- N vacancy near the interface of Si3N4 deposited on the polar faces of Al0.25Ga0.75N, 1.4 Å into the amorphous Si3N4 from interface 2, the N face, (000-1), of Al0.25Ga0.75N against Si3N4, at a site bonded to 3 Si: HSE06 (remark: one site in one model; a metastable level; this method missed its lab check) +1/0 CTL relative to the Al0.25Ga0.75N VBM 3.53 eV, trap depth below the Al0.25Ga0.75N conduction band edge, +1/0 transition 0.19 eV, thermodynamic charge-state transition energy (+1/0) measured from the valence band top of amorphous Si3N4 2.98 eV, (+1/0) charge transition level below the CBM of amorphous Si3N4 1.46 eV